| Formula | System | Functional | Remark | q(EF = E_VBM), a-In2O3 [e] | Equilibrium charge state at EF = EC in a-In2O3 [e] |
|---|---|---|---|---|---|
| an O vacancy with Mg in place of Hf beside it near the interface of amorphous HfO2 on amorphous In2O3 | 0.6 Å into the amorphous In2O3 from interface 1 | TASK | one site in one model; shallow levels aren't counted; a nearby site is lower; a lower state of another sort isn't counted | 2 | 0.00 |